DFT results

DD-RSH-CAM run on trigonal YOF, substitutional phosphorus impurity at the fluorine site (PF) finished: distance between P and its nearest neighbor O in the 0 charge state = 1.77 Å, P off-site displacement, q = 0 = 0.83 Å, distance between P and its nearest neighbor Y in the -1 charge state = 2.57 Å, P off-site displacement, q = -1 = 0.14 Å, distance between P and its nearest neighbor Y in the -2 charge state = 2.50 Å, P off-site displacement, q = -2 = 0.13 Å
hybrid DFT (HSE06) run on cubic Sc₂O₃, substitutional phosphorus impurity at the oxygen site (PO) finished: distance between P and its nearest neighbor O in the +5 charge state = 1.58 Å, P off-site displacement, q = +5 = 2.15 Å, distance between P and its nearest neighbor O in the +3 charge state = 1.66 Å, P off-site displacement, q = +3 = 1.81 Å, distance between P and its nearest neighbor O in the +1 charge state = 1.74 Å, P off-site displacement, q = +1 = 0.89 Å
DFT (r2SCAN) run on wurtzite BeO, substitutional phosphorus impurity at the beryllium site (PBe) finished: distance between P and its nearest neighbor O in the +3 charge state = 1.55 Å, P off-site displacement, q = +3 = 0.01 Å, distance between P and its nearest neighbor O in the +1 charge state = 1.65 Å, P off-site displacement, q = +1 = 0.13 Å, distance between P and its nearest neighbor O in the 0 charge state = 1.76 Å, P off-site displacement, q = 0 = 0.41 Å
DFT (r2SCAN) run on tausonite (SrTiO₃), interstitial phosphorus atom (Pᵢ) finished: distance between P and its nearest neighbor O in the +5 charge state = 1.51 Å, distance between P and its nearest neighbor O in the +3 charge state = 1.61 Å, distance between P and its nearest neighbor O in the -1 charge state = 1.68 Å
hybrid DFT (HSE06) run on tetragonal BaTiO₃ in P4mm, No. 99, substitutional phosphorus impurity at the oxygen site (PO), on the 1b site with 2 Ti neighbours at a mean 2.05 Å (remark: the perfect host is probably unstable at 0 K; this charge state isn't settled) finished: distance between P and its nearest neighbor O in the +5 charge state = 1.54 Å, P off-site displacement, q = +5 = 1.53 Å, distance between P and its nearest neighbor O in the +3 charge state = 1.62 Å, P off-site displacement, q = +3 = 1.18 Å, distance between P and its nearest neighbor Ti in the -1 charge state = 2.18 Å, P off-site displacement, q = -1 = 0.11 Å
DFT (r2SCAN) run on monoclinic Ga₂O₃, substitutional phosphorus impurity at the oxygen site (PO), on the 4i site with 3 Ga neighbours at a mean 1.87 Å finished: distance between P and its nearest neighbor O in the +5 charge state = 1.59 Å, P off-site displacement, q = +5 = 1.33 Å, distance between P and its nearest neighbor O in the +1 charge state = 1.75 Å, P off-site displacement, q = +1 = 0.54 Å, distance between P and its nearest neighbor Ga in the 0 charge state = 2.17 Å, P off-site displacement, q = 0 = 0.25 Å
DFT (r2SCAN) run on monoclinic ordered Hf₀.₅Zr₀.₅O₂ in P2₁, No. 4, interstitial phosphorus atom (Pᵢ), an ordered alloy finished: distance between P and its nearest neighbor O in the +5 charge state = 1.69 Å, distance between P and its nearest neighbor O in the +3 charge state = 1.57 Å, distance between P and its nearest neighbor O in the +1 charge state = 1.67 Å, distance between P and its nearest neighbor O in the -1 charge state = 1.69 Å
hybrid DFT (HSE06) run on trigonal LiNbO₃, substitutional phosphorus impurity at the lithium site (PLi) finished: distance between P and its nearest neighbor O in the +4 charge state = 1.71 Å, P off-site displacement, q = +4 = 0.27 Å, distance between P and its nearest neighbor O in the +2 charge state = 1.64 Å, P off-site displacement, q = +2 = 0.52 Å, distance between P and its nearest neighbor O in the +1 charge state = 1.64 Å, P off-site displacement, q = +1 = 0.53 Å